Simulation summary

[r²SCAN on HSE06 geometries] wurtzite AlN [P63mc], Ta on Al's site, charge 0, spin 1, about C3v symmetry, nucleus: Al with 4 N at 1.87 to 1.92 Å, 2.88 Å from the atom with the most spin, mean of 3 alike (remark: the isotropic part lacks core polarization): ²⁷Al isotropic hyperfine coupling constant = 12.1 MHz, ²⁷Al anisotropic hyperfine constant b (A∥ = a + 2b) = -0.27 MHz
[r²SCAN on HSE06 geometries] corundum (aluminum oxide), Si–Hf complex (SiAl–HfAl), charge +1, spin 1/2, about C3 symmetry, nucleus: Al with 6 O at 1.83 to 2.05 Å, 3.37 Å from the atom with the most spin, mean of 3 alike (remark: this charge is never the stable one; the isotropic part lacks core polarization): ²⁷Al isotropic hyperfine coupling constant = 3.95 MHz, ²⁷Al anisotropic hyperfine constant b (A∥ = a + 2b) = 0.49 MHz